DFT results

compound, space group, theory, remark, photon energy at which the direct absorption coefficient reaches 1 μm⁻¹ [eV], theoretical optical absorption onset relative to Eg [eV], photon energy at which the direct absorption coefficient reaches 10 μm⁻¹ [eV], absorption coefficient at 589 nm from direct transitions [per μm], photovoltaic efficiency limit of a 0.5 μm film from direct optical transitions [%]
CsBe2InF8, C2/m, r²SCAN shifted to the HSE06 gap, -, 7.70, 0.17, 8.66, 0.00, 0.0
TlMg2In2Cl7, #12, r²SCAN+rVV10 shifted to the HSE06 gap, -, 4.06, 0.06, 4.37, 0.00, 0.0
CsLi2BrCl2, Cmcm, r²SCAN+rVV10 shifted to the HSE06 gap, -, 6.55, 0.13, 7.30, 0.00, 0.0
Tl4InCl5, #79, r²SCAN+rVV10 shifted to the HSE06 gap, -, 2.83, 0.00, 3.50, 0.00, 6.6
C4H12AuN, P4/nmm, r²SCAN+rVV10 shifted to the HSE06 gap, -, 3.89, 0.07, 4.12, 0.00, 0.1
Tl2ErInI6, #146, r²SCAN+rVV10 shifted to the HSE06 gap, 4f levels left out, 3.30, 0.14, 3.42, 0.00, 2.2
Cs3AuCl2, Immm, r²SCAN+rVV10 shifted to the HSE06 gap, -, 3.73, 0.00, 4.06, 0.00, 0.5
CrF5, #19, r²SCAN+U+rVV10 shifted to the HSE06 gap, -, 3.17, 0.02, 5.00, 0.00, 2.0
Na3LuCl6, #148, r²SCAN+rVV10 shifted to the HSE06 gap, -, 6.99, 0.05, 7.09, 0.00, 0.0
MgV6O5F19, #1, r²SCAN+U+rVV10 shifted to the HSE06 gap, -, 3.12, 0.14, 3.78, 0.00, 1.8
C7H6NNaO3S2, #19, r²SCAN+rVV10 shifted to the HSE06 gap, -, 3.58, 0.08, 3.78, 0.00, 1.0
BaMn(SeO4)2, R-3, r²SCAN+U shifted to the HSE06 gap, -, 4.89, 0.91, 5.52, 0.00, 0.0